formula & symmetry & functional & remark & phonon-limited resistivity at 373 K (along a) [μΩ cm] & phonon-limited resistivity at 373 K (along b) [μΩ cm] & phonon-limited resistivity at 373 K (along c) [μΩ cm] & phonon-limited resistivity at 373 K (averaged over directions) [μΩ cm] \\
\hline
LuAlSi (lutetium aluminum silicide) & Cmcm & r2SCAN with spin–orbit coupling + Boltzmann transport & the same calculation in r2SCAN missed its lab check & 13.8 & 34.2 & 17.8 & 19.0 \\
LiRh3 & Imm2 & PBEsol + Boltzmann transport & the same calculation in r2SCAN missed its lab check & 9.86 & 23.8 & 15.7 & 14.5 \\